SrCa3Au2 (Pmc21)
functional: r2SCAN
reflectance (450 nm): 65 %
reflectance (550 nm): 70 %
reflectance (633 nm): 69 %
reflectance (650 nm): 68 %

Mn5Si (Cmmm)
functional: r2SCAN
reflectance (450 nm): 49 %
reflectance (550 nm): 52 %
reflectance (633 nm): 51 %
reflectance (650 nm): 51 %

SnGa4Zn3Ba2 (P-4m2)
functional: r2SCAN
reflectance (450 nm): 59 %
reflectance (550 nm): 57 %
reflectance (633 nm): 54 %
reflectance (650 nm): 54 %

BaZr2N3 (Immm)
functional: r2SCAN
reflectance (450 nm): 23 %
reflectance (550 nm): 17 %
reflectance (633 nm): 22 %
reflectance (650 nm): 22 %

VPdS2 (R3m)
functional: r2SCAN
reflectance (450 nm): 49 %
reflectance (550 nm): 45 %
reflectance (633 nm): 42 %
reflectance (650 nm): 42 %

AlZnBaSi2 (I-4m2)
functional: r2SCAN
reflectance (450 nm): 56 %
reflectance (550 nm): 55 %
reflectance (633 nm): 54 %
reflectance (650 nm): 53 %

PdCuIn4 (P4/mmm)
functional: r2SCAN
reflectance (450 nm): 78 %
reflectance (550 nm): 69 %
reflectance (633 nm): 65 %
reflectance (650 nm): 66 %

AlCu5P (P4/mmm)
functional: r2SCAN
reflectance (450 nm): 49 %
reflectance (550 nm): 54 %
reflectance (633 nm): 57 %
reflectance (650 nm): 57 %

AuRhY2 (P4/mmm)
functional: r2SCAN
reflectance (450 nm): 40 %
reflectance (550 nm): 42 %
reflectance (633 nm): 54 %
reflectance (650 nm): 56 %

MoNb4Zr (C2/m)
functional: r2SCAN
reflectance (450 nm): 56 %
reflectance (550 nm): 57 %
reflectance (633 nm): 61 %
reflectance (650 nm): 61 %

Ag5Mg (R32)
functional: r2SCAN
reflectance (450 nm): 86 %
reflectance (550 nm): 91 %
reflectance (633 nm): 92 %
reflectance (650 nm): 92 %

Rh5Y2SiB2 (P4/mbm)
functional: r2SCAN
reflectance (450 nm): 44 %
reflectance (550 nm): 47 %
reflectance (633 nm): 47 %
reflectance (650 nm): 48 %

La3CO2 (Immm)
functional: r2SCAN
reflectance (450 nm): 17 %
reflectance (550 nm): 22 %
reflectance (633 nm): 24 %
reflectance (650 nm): 26 %

Sn4IrNi2 (R-3m)
functional: r2SCAN
reflectance (450 nm): 52 %
reflectance (550 nm): 52 %
reflectance (633 nm): 51 %
reflectance (650 nm): 50 %

Au3In2Ga (C2/c)
functional: r2SCAN
reflectance (450 nm): 82 %
reflectance (550 nm): 83 %
reflectance (633 nm): 83 %
reflectance (650 nm): 83 %

Ga12NiSc4 (Im-3m)
functional: r2SCAN
reflectance (450 nm): 61 %
reflectance (550 nm): 62 %
reflectance (633 nm): 61 %
reflectance (650 nm): 62 %